DFT results

When the amorphous Ti0.50(Si,Ge)0.50 contact to Si0.5Ge0.5 with Ge replaced by Se at film site 2 (neighbouring atoms 1 Ti, 2 Ge and 2 Si, sample 5) is calculated with PET-MAD (a learned potential, unrelaxed), the segregation energy E_seg from the bulk is -0.965 eV.
When a Σ19(116) grain boundary in Cu with its roomy atom taken out is calculated with LDA (VASP, on a learned potential's structure, mesh ang: 60), the ΔE_seg per defect is -0.125 eV and the grain boundary energy per unit area is 1.37 J/m^2.
When In for Si in plane 1 (site 1, with 1 Ti, 1 Ge and 3 Si as neighbours) at a contact of amorphous Ti0.50(Si,Ge)0.50 on Si0.5Ge0.5, sample 17 is calculated with r2SCAN (VASP, relaxed), the segregation energy E_seg from the bulk is -0.79 eV, the electron Schottky barrier shift ΔφBn is 0.168 eV and the dopant-induced volume change is 8.64 Å³.
We ran PET-MAD (a learned potential) on Tl hopping along O-Si⁴⁺-CH2(for O) at a Si(110)/SiO2 interface, model A (around 29: Si-O-Si 143° and 157°) at -1.2% strain and found that its formation energy E_f relative to the atom in bulk crystalline Si is -2.06 eV and its final-state energy relative to the initial state of the hop is 4.83 eV.
We ran PET-MAD (a learned potential, unrelaxed) on Ga substituting for Si in plane 3 (site 4, 4 Si neighbors) at the a-Co0.50Si0.50/Si interface, sample 3 and found that its segregation energy E_seg from the bulk is -0.0181 eV.
When a Σ3(111) grain boundary in Mo with O in hole 1 and O in hole 3, in a 2-fold cell is calculated with PET-MAD (a learned potential), the ΔE_seg per defect is -1.95 eV and the grain-boundary free volume is 0.592 Å.
When a (21-30) GB in Ru with C inserted in interstice 2 is calculated with LDA (SIESTA, unrelaxed, minimal basis), the grain boundary specific resistivity is 0.4432 fΩ m².
We ran LDA (CP2K, on a learned potential's structure) on a (20-21) grain boundary in ruthenium with sulfur occupying interstice 1 and replacing the host atom at the compressed site and found that its grain boundary specific resistivity is 0.7786 fΩ m².
We ran BEEF-vdW (Quantum ESPRESSO) on O on Ru/Rh/Ru(0001) (ε = +2%) and found that its adsorption energy ΔE_O at θ = 1/4 ML is -3.00 eV, its differential O adsorption energy from 1/4 to 1/2 ML is -2.47 eV, its adsorption energy of oxygen on increasing the coverage from 1/2 to 1 ML is -2.00 eV and its ν(O–surface) at 1/4 ML coverage is 456 cm⁻¹.
We ran r2SCAN (VASP) on O/Re(1 ML)/Ru/Pt(111) (ε = +1.5%) and found that its adsorption energy ΔE_O at θ = 1/4 ML is -3.82 eV and its differential O adsorption energy from 1/4 to 1/2 ML is -3.73 eV.
We ran MP2 (PySCF) on F3Si-CH2CHF2 splitting off CH2CHF and found that its reaction barrier is 1.392 eV and its reaction energy is -0.507 eV.
When the C(on Si³⁺ site)–C(on O site)–C(on Si⁴⁺ site) pathway for carbon migration across the 149° Si–O–Si bridge at site 33 of the SiO2/Si(111) interface (model A) is calculated with PET-MAD (a learned potential), the final-state energy relative to the initial state of the hop is -0.0723 eV and the energy barrier for the hop is 2.47 eV.
We ran ωB97M-V (Psi4, def2-TZVPD) on SnCl(CH3) insertion into H3Sn-NH2 and found that its binding energy Eb of the complex is 98.84 kJ/mol, its insertion TS energy relative to isolated reactants is -9.49 kJ/mol and its energy of reaction is -98.83 kJ/mol.
We ran PET-MAD (a learned potential) on O-to-O hopping of cesium across Si⁴⁺ in glassy SiO2 (model A, around site 79, ∠SiOSi = 137° and 138°) and found that its formation energy E_f relative to the atom in bulk crystalline Si is -9.06 eV and its final-state energy relative to the initial state of the hop is 0.369 eV.
We ran PET-MAD (a learned potential) on a (11-21) grain boundary in Ru with a vacancy at the expanded site and found that its ΔE_seg per defect is -0.889 eV, its grain boundary energy per unit area is 1.72 J/m^2 and its grain-boundary free volume is 0.407 Å.
When substitutional Se on Si site 9 (5 Ti and 1 Si neighbors) in the film of the amorphous Ti0.50Si0.50/Si contact (sample 10) is calculated with HSE06 + SOC, the segregation energy E_seg from the bulk is -1.82 eV and the electron Schottky barrier shift ΔφBn is 0.0031 eV.